First-principles data

Calculations on the 121Sb Mössbauer spectrum of orthorhombic Ba₂BeSb₂ (Ibam) with r2SCAN+rVV10 yield a δ(Sb) relative to InSb of 1.26 mm/s, a Sb quadrupole coupling constant of 4.82 mm/s, a V_zz at the Sb nucleus of -11.0 ×10²¹ V/m² and a Sb-site field-gradient asymmetry parameter of 0.18.

With r2SCAN+rVV10, we obtain for the 121Sb Mössbauer spectrum of orthorhombic La₄SnSbO (Cmcm) a δ(Sb) relative to InSb of 1.40 mm/s, a Sb quadrupole coupling constant of 2.14 mm/s, a V_zz at the Sb nucleus of -4.89 ×10²¹ V/m² and a Sb-site field-gradient asymmetry parameter of 0.49.

Calculations on the 121Sb Mössbauer spectrum of tetragonal Ni₂IrSb (P4/mmm) with DFT-r2SCAN yield a δ(Sb) relative to InSb of 2.99 mm/s, a Sb quadrupole coupling constant of -1.69 mm/s, a V_zz at the Sb nucleus of 3.85 ×10²¹ V/m² and a Sb-site field-gradient asymmetry parameter of 0.00.

Calculations on the 121Sb Mössbauer spectrum of tetragonal Sr₂Mn₃Sb₂O₂ (I4/mmm) with DFT-r2SCAN yield a δ(Sb) relative to InSb of 1.50 mm/s, a Sb quadrupole coupling constant of -0.59 mm/s, a V_zz at the Sb nucleus of 1.34 ×10²¹ V/m² and a Sb-site field-gradient asymmetry parameter of 0.54.

Calculations on the 121Sb Mössbauer spectrum of Li7SbAs4 (C2/c) with DFT-r2SCAN yield a δ(Sb) relative to InSb of 1.02 mm/s, a Sb quadrupole coupling constant of -0.36 mm/s, a V_zz at the Sb nucleus of 0.82 ×10²¹ V/m² and a Sb-site field-gradient asymmetry parameter of 0.19.

Calculations on the 121Sb Mössbauer spectrum of tetragonal Ta₂Co₂GaSb (I-42d) with DFT-r2SCAN yield a δ(Sb) relative to InSb of 3.41 mm/s, a Sb quadrupole coupling constant of -1.24 mm/s, a V_zz at the Sb nucleus of 2.82 ×10²¹ V/m² and a Sb-site field-gradient asymmetry parameter of 0.00.

With DFT-r2SCAN, we obtain for the 121Sb Mössbauer spectrum of TlCuSb2S4 (Cmcm) a δ(Sb) relative to InSb of -7.93 mm/s, a Sb quadrupole coupling constant of 1.70 mm/s, a V_zz at the Sb nucleus of -3.88 ×10²¹ V/m² and a Sb-site field-gradient asymmetry parameter of 0.05.

With DFT-r2SCAN, we obtain for the 121Sb Mössbauer spectrum of Au2SbAs (R-3m) a δ(Sb) relative to InSb of -2.45 mm/s, a Sb quadrupole coupling constant of -0.08 mm/s, a V_zz at the Sb nucleus of 0.182 ×10²¹ V/m² and a Sb-site field-gradient asymmetry parameter of 0.34.

With DFT-r2SCAN, we obtain for the 121Sb Mössbauer spectrum of LaPd2Sb2 (I4/mmm) a δ(Sb) relative to InSb of 1.29 mm/s, a Sb quadrupole coupling constant of -9.25 mm/s, a V_zz at the Sb nucleus of 21.1 ×10²¹ V/m² and a Sb-site field-gradient asymmetry parameter of 0.00.

Calculations on the 121Sb Mössbauer spectrum of monoclinic Pd₈SbAs₂ (C2/m) with DFT-r2SCAN yield a δ(Sb) relative to InSb of 1.44 mm/s, a Sb quadrupole coupling constant of -5.79 mm/s, a V_zz at the Sb nucleus of 13.2 ×10²¹ V/m² and a Sb-site field-gradient asymmetry parameter of 0.12.

With r2SCAN+rVV10, we obtain for the 121Sb Mössbauer spectrum of rhombohedral Rb₄BeSb₂ (R-3m) a δ(Sb) relative to InSb of 1.09 mm/s, a Sb quadrupole coupling constant of 1.31 mm/s, a V_zz at the Sb nucleus of -2.98 ×10²¹ V/m² and a Sb-site field-gradient asymmetry parameter of 0.00.

Calculations on the 121Sb Mössbauer spectrum of tetragonal V₄SbSe₈ (I-4m2) with DFT-r2SCAN yield a δ(Sb) relative to InSb of -3.90 mm/s.